DFT results

Compound  Symmetry  Method  Fermi-surface average of v_F [10⁵ m/s]
CdSe  Fm-3m, cubic  PBE  4.278